{"compound": "β-Si3N4(0001) with 6.0 NH2 and 6.0 NH per nm²", "system": "etch step (*N)2(*NH)Si(NH2) + HCl(g) + H2O(g) → (*N)2(*NH)SiCl + H2O(g) + NH3(g) (HCl replacing NH2, with H2O as the proton's relay), 1.50 nm² cell", "method": "r²SCAN+rVV10", "remark": "this method missed its lab check on barriers; a higher saddle may lie on the way; the saddle covers only a later part of the step; the saddle covers only part of the step", "E_TS − E_products(ads) [eV]": 1.53}
{"compound": "bare monoclinic HfO2(-111)", "system": "etch step *HfCl + HCl(g) → *HfCl-Cl + H (on 1 O), where Cl is shared with Hf (HCl splitting its H-Cl bond; once the site has reacted with 1 HCl), 1.31 nm² cell", "method": "HSE06-D3(BJ)//r²SCAN+rVV10", "remark": "not checked against measurements; a higher saddle may lie on the way; a lower path may exist; other bonds change too; the product isn't quite the equation's; the saddle covers only a later part of the step; the saddle covers only part of the step", "activation energy of the reverse reaction [eV]": 0.28}
{"compound": "(111) surface of germanium with one H atop every top-layer Ge atom", "system": "etch step (*Ge)2GeI2 → the surface without it + GeI2(g) (GeI2 leaving; once the site has reacted with 1 HI), A = 1.25 nm² per surface cell", "method": "HSE06-D3(BJ)//r²SCAN+rVV10", "remark": "r2SCAN+rVV10 missed its lab check on barriers; the product is barely a minimum; the saddle may be that of another motion", "E_TS − E_products(ads) [eV]": 0.00}
{"compound": "hydroxylated hexagonal La2O3(0001) at a coverage of 10.0 OH per nm²", "system": "reaction O-Hf(NMe2)3* + H2O → O-Hf(NMe2)2(OH)* + HNMe2 (co-reactant's ligand exchange; following O-H* + Hf(NMe2)4 → O-Hf(NMe2)3* + HNMe2; the grafted Hf is bonded to one O and two OH of the surface), lateral cell area of 1.20 nm²", "method": "RPBE//r²SCAN+rVV10", "remark": "r2SCAN+rVV10 missed its lab check on barriers; a higher saddle may lie on the way; the saddle covers only a later part of the step; the saddle covers only part of the step", "barrier for the back reaction of the adsorbed products [eV]": 0.00}
{"compound": "near-interface oxygen vacancy in a-Al2O3/a-SiO2", "system": "5.2 Å into the amorphous Al2O3 from interface 1, total charge 0, reaction: among the atoms of the O vacancy + H2, a step that breaks Al-O, Al-H, Al-H, Al-O, Al-H and Al-O and forms Al-O, Al-O, Al-O and Al-H", "method": "r²SCAN+rVV10", "remark": "one path at one site in one model; a more direct path may be much lower; the climb out of an intermediate well exceeds this barrier; more than one step, with one saddle converged; the products have a lower arrangement; the end differs between HSE06 and r2SCAN; not checked against measurements", "reverse reaction barrier [eV]": 0.34}
{"compound": "dimer-reconstructed Si(100)-(2×1) surface with each dimer atom capped by one H", "system": "etch step I(g) → I (on its neighbour Si and a further Si), with the surface's Si-Si parted (the first reaction of I• near the Si-Si back bond of (*Si)2(*SiH)SiI), A = 1.18 nm² per surface cell", "method": "RPBE//r²SCAN+rVV10", "remark": "r2SCAN+rVV10 missed its lab check on barriers; a barrierless path may exist; a lower path may exist; another bond may react more easily; semilocal DFT tends to lower or remove radicals' barriers; the saddle may be that of another motion", "activation energy of the reverse reaction [eV]": 0.17}
{"compound": "anatase TiO2(001) surface hydroxylated with 4.7 singly coordinated (terminal) OH per nm²", "system": "reaction O-H* + (O)2Ti(NMe2)2* → (O)3Ti(NMe2)* + HNMe2 (later ligand exchange; following O-H* + Ti(NMe2)4 → O-Ti(NMe2)3* + HNMe2 and then O-H* + O-Ti(NMe2)3* → (O)2Ti(NMe2)2* + HNMe2; the grafted Ti is bonded to two O of the surface), lateral cell area of 1.28 nm²", "method": "rev-vdW-DF2//r²SCAN+rVV10", "remark": "r2SCAN+rVV10 missed its lab check on barriers; a lower path may exist; other bonds change too; the proton has already passed before the step; the starting fragment isn't quite the equation's", "barrier for the back reaction of the adsorbed products [eV]": 1.38, "E_a,overall incl. desorption (largest energy increase from any state to a later one) [eV]": 1.43}
{"compound": "clean Si(001)-2×1 with one P atom just underneath the site", "system": "reaction BH3(g) → BH2* + H* (dissociative adsorption) at the two atoms of one dimer (bare Si and bare Si), lateral cell area of 2.36 nm²", "method": "RPBE//r²SCAN+rVV10", "remark": "r2SCAN+rVV10 missed its lab check on barriers; a higher saddle may lie on the way; the saddle covers only a later part of the step; the saddle covers only part of the step", "activation energy of the reverse reaction [eV]": 0.09}
{"compound": "4H-SiC(0001) surface with each topmost Si atom terminated by one H atom", "system": "etch step (*C)SiF3 + HF(g) + H2O(g) → *CH + H2O(g) + SiF4(g) (HF breaking the last Si-C back bond, with H2O as the proton's relay; once the site has reacted with 2 HF), 0.98 nm² slab model", "method": "HSE06-D3(BJ)//r²SCAN+rVV10", "remark": "r2SCAN+rVV10 missed its lab check on barriers; a barrierless path may exist; a higher saddle may lie on the way; a lower path may exist; may include the relief of strain in an etched pit; on the hexagonally stacked one of this polytype's two terraces; the saddle covers only a later part of the step; the saddle covers only part of the step", "transition-state energy relative to the adsorbed products [eV]": 4.33}
{"compound": "F-terminated wurtzite ZnO(10-10) with 11.9 F/nm²", "system": "ligand transfer F* + SiF3Cl → Cl* + SiF4, which hands Cl to a top Zn atom (originally bonded to 4 F and 1 O), A = 1.34 nm² per surface cell", "method": "RPBE//r²SCAN+rVV10", "remark": "r2SCAN+rVV10 missed its lab check on barriers; a higher saddle may lie on the way; other bonds change too; the saddle covers only a later part of the step; the saddle covers only part of the step; the saddle may be that of another motion; the surface is metastable, as it has a lower form", "E_TS − E_products(ads) [eV]": 1.28}